First-principles data

| formula | symmetry | functional | volume [Å³ per atom] |
|---|---|---|---|
| ordered AlSb₀.₅As₀.₅ | P4̄m2, tetragonal | HSEsol | 25.5 |